DFT results

DFT-HSE06 run on ordered SnTe₀.₇₅Se₀.₂₅ [No. 221] (remark: doubtful: it includes the strain energy of another functional's geometry) finished: mixing enthalpy with respect to Fm3̄m SnTe and Fm3̄m SnSe = 16.15 meV/atom
DFT-PBEsol run on ordered SnTe₀.₅Se₀.₅ [No. 123] (remark: doubtful: the cell and its end members may not have kept one structure) finished: mixing enthalpy with respect to Fm3̄m SnTe and Fm3̄m SnSe = 32.23 meV/atom